{"compound": "ferroelectric lithium metatantalate(11-20) slab", "system": "10.4 Å thick layer", "method": "HSE06@PBE", "EA [eV]": 2.54}